DFT results

LDA gives Cs$_3$O$_8$Ta (I$\bar{4}$2m, tetragonal) an atomic volume of 17.3 A^3/atom.